Within HSE06, the N–N complex (NO–NO) in ordered Hf0.5Zr0.5O2 (Pc, #7) (polar orthorhombic phase, Hf and Zr in alternate (001) planes, charge +1, spin 1/2, on the O site with 1 Hf and 2 Zr at a mean 2.11 Å and the O site with 1 Hf and 2 Zr at a mean 2.11 Å, about C1 symmetry, nucleus: Zr with 5 O at 2.05 to 2.22 Å and 2 N at 2.06 to 2.20 Å, 2.06 Å from the atom with the most spin) (remark: the isotropic part is numerically unsure by about 3 MHz; the isotropic part lacks core polarization) is found to have a principal ⁹¹Zr hyperfine value (smallest in size) of 4.65 MHz, a principal ⁹¹Zr hyperfine value (middle in size) of 9.29 MHz and a principal ⁹¹Zr hyperfine value (largest in size) of 10.4 MHz.
A Ga atom (bonded to 4 O; 3.74 Å from the defect) at interstitial H (charge -1; as H on metal; nearest metals Zn at 1.7 Å, Zn at 1.7 Å, Zn at 2.6 Å, Ga at 2.7 Å and Zn at 2.7 Å) in amorphous oxide of Ga and Zn in the atomic ratio 1:2 was studied in r²SCAN (remark: not checked against measurements; a learned potential made the glass; usually not the lowest form at this charge; without the cell's charged background, about 0.2 eV higher per unit of positive charge; with the core hole its sign may differ), where its initial-state Ga 1s binding-energy shift (relative to its element's mean in the defect-free film) equals 0.16 eV and its initial-state Ga 1s binding-energy shift (relative to the same atom without the defect) equals -0.07 eV.
Within LC-ωPBE-D3(BJ)/SMD//B3LYP-D4 with no outer waters, [Hf(HPO4)(OH)4(H2O)]²⁻(aq) + H3PO4(aq) ⇌ [Hf(HPO4)(H2PO4)(OH)3(H2O)]²⁻(aq) + H2O (ligand, in any protonation state: phosphate) (remark: not checked against measurements, and ωB97M-V/SMD's mean absolute error on binding constants is 9.3 log units) is found to have a log10 of the equilibrium constant at 25 °C of 15.1.
crystalline InGaZnO4 (R3m) at a substitutional Pb doping level of 3.1×10²¹/cm³ (Zn-site fraction 25%) (Ga and Zn ordered into separate layers, periodic C_1h impurity centers in the neutral charge state, lattice vectors from r2SCAN before doping, SOC off) was studied in HSE06 on r²SCAN geometries (remark: not checked against measurements), where its calculated band gap of the undoped host equals 2.996 eV.
Within r²SCAN, substitutional Pt on the W site (PtW) in WC (P-6m2, #187) is found to have a Bader charge of Pt of 0.04 e, a magnetic moment of Pt of 0 μB, a relaxation volume of 0.8 Å³, a shortest Pt-C distance of 2.28 Å and a shortest Pt-W distance of 2.83 Å.
Within r²SCAN+rVV10, one triplet O2 molecule in non-crystalline SiOₓ of composition x = 1.75 (Si40O70 cell) (at one cell's bottleneck, in a ring of 7 Si and 7 O atoms, centred 1.9 Å from the nearest atom of the undisturbed glass, closest contact O to O 2.48 Å, at the transition state) (remark: the glass is a bond-switching model; the search can miss sites where the gas takes an electron or reacts) is found to have a Bader charge of the molecule of -0.04 e, a share of the free molecule's spin that stays on it of 0.98, a bond length in the molecule of 1.225 Å, a largest displacement of an atom of the glass of 0.89 Å and a strain energy of the glass of 0.54 eV.
Within rev-vdW-DF2//r²SCAN+rVV10, MgCp2 adsorbed on bare monoclinic HfO2(001) (not dissociated, surface concentration 0.95E14 cm-2) (remark: not checked against measurements; partly dissociated, with a bond stretched by over 18%; the surface is metastable, as it has a lower form; a bond of the surface opens) is found to have an adsorption energy (negative if bound) of -2.48 eV.
Within G0W0@ωB97X-D3(BJ)//ωB97X-D3(BJ), gaseous Sn(NH2)4 (name: tetraamidotin) (remark: not checked against measurements) is found to have a binding energy of occupied level 2 (counted from the highest, with levels of like energy grouped) of 10.2 eV, a binding energy of occupied level 3 (counted from the highest, with levels of like energy grouped) of 10.8 eV, a binding energy of occupied level 4 (counted from the highest, with levels of like energy grouped) of 12.1 eV, a binding energy of occupied level 5 (counted from the highest, with levels of like energy grouped) of 13.3 eV, a binding energy of occupied level 6 (counted from the highest, with levels of like energy grouped) of 15.9 eV and a binding energy of occupied level 7 (counted from the highest, with levels of like energy grouped) of 16.3 eV.
Within rev-vdW-DF2, an ordered monolayer of the thiol C4H10S (R-SH → RS* + ½ H2, R = butyl) on unmodified rhenium (0001) (4.36 molecules/nm², 2 per cell) (remark: this kind of calculation missed its lab check) is found to have a monolayer thickness (from the uncoated surface's top atom to the molecules', not counting H) of 5.9 Å.
The reaction Ge-Se + CH3OH → Ge-OCH3 + H-Se of one molecule with one Ge-Se bond in GeSe in non-crystalline form (attack on Ge bonded to 2 Se and 2 Ge at one representative 2.4 Å bond, leaving Se bonded to 2 Ge, 96° bond angle at that Se) was studied in PBE0-D3(BJ) on r²SCAN+rVV10 geometries (remark: barely checked against measurements; a learned potential made the glass; probably about 0.2 eV too low, to judge by coupled cluster on molecules), where its transition-state energy (relative to the free gas and the empty glass) equals 2.49 eV and its activation barrier (from the molecule's lowest state beside the bond) equals 3.17 eV.
Within r²SCAN+rVV10, the band of the bend of OH bonded to Si (mixed with the Si-O stretch of OH bonded to Si; the higher in wavenumber of 2 such; one mode per cell) at the reacting site before the step O-HfCl3* + HCOOH → O-HfCl2(O2CH)* + HCl (earlier: HfCl4 binds at O-H and loses Cl as HCl) on α-cristobalite SiO2(101) with a single-silanol density of 4.9 nm⁻² (cell area 1.6 nm²) is found to have a share of the named motion in the band of 57 %.
An Ir interstitial defect (Ir_i) in wurtzite GaN (P63mc, #186) (charge +2, spin 1/2, about Cs symmetry, nucleus: Ga with 3 N at 1.86 to 2.08 Å and 1 Ir at 2.33 Å, 2.33 Å from the atom with the most spin, mean of 2 alike) was studied in PBEsol on HSE06 geometries (remark: this charge is never the stable one), where its quadrupole coupling eQVzz/h of ⁶⁹Ga equals 59.4 MHz and its net spin on the atom (in its Voronoi cell) equals 0.003 electrons.
the aqueous [Cr(C2H6NO)(H2O)4]²⁺ ion (octahedral, quartet, ligand bound by 1 alcohol O and 1 amine N; ligand, in any protonation state: ethanolamine) was studied in B3LYP-D4/C-PCM with no outer waters, where its bond length from Cr to the ligand's alcohol O equals 1.862 Å, its bond length from Cr to the ligand's amine N equals 2.060 Å, its shortest bond length from Cr to water equals 2.027 Å and its longest bond length from Cr to water equals 2.079 Å.
Within RPBE on rescaled r²SCAN geometries, (111) cleavage through a layer of interstitial H in Ir (Fm-3m, #225) (hydrogen sheet concentration 5.21/nm², equivalent to 1 in every 3 primitive planar cells, neutral supercell, split at an interlayer distance of 2.22 Å) is found to have a change in the relaxed work of separation per H atom (its segregation energy from the crystal to the new surface, negative if it embrittles) of -1.48 eV and a relative change in the relaxed work of separation (from the pure crystal's) of -29.0 %.
Within transition-state theory on r²SCAN+rVV10, the reaction O-H* + Ti(NMe2)4 → O-Ti(NMe2)3* + HNMe2 (first ligand exchange) on hydroxylated MgO(111), with 13.1 bridging OH per nm² (0.91 nm² supercell) (remark: this method missed its lab check on barriers; a higher saddle may lie on the way; crowded by its periodic images) is found to have a log10 of the rate constant of crossing the barrier in s⁻¹ (from the adsorbed state, 100 °C) of 2.8, a log10 of the rate constant of crossing the barrier in s⁻¹ (from the adsorbed state, 200 °C) of 4.9, a log10 of the rate constant of crossing the barrier in s⁻¹ (from the adsorbed state, 300 °C) of 6.3 and a log10 of the rate constant of crossing the barrier in s⁻¹ (from the adsorbed state, 400 °C) of 7.3.
Within HSE06, the Hf–Hf complex (HfAl–HfAl) in w-AlN (charge +1, spin 1/2, about Cs symmetry, nucleus: Al with 4 N at 1.88 to 1.90 Å, 5.34 Å from the atom with the most spin) is found to have a quadrupole coupling eQVzz/h of ²⁷Al of 1.65 MHz, a field-gradient asymmetry η of 0.44, a net spin on the atom (in its Voronoi cell) of 0.004 electrons, a net s spin on the atom (in its PAW sphere) of 0.001 electrons and a net p spin on the atom (in its PAW sphere) of 0.001 electrons.